Calculations on the (100) surface of IrCoNi2Al4 (I4mm) (6.0 Å film) with PBEsol yield a DOS within ~0.2 eV of EF of 0.647 states/eV per atom. With r²SCAN, we obtain for trigonal Al6Cu2AgNi (P3m1) a DOS within ~0.4 eV of EF of 0.244 states/eV per atom.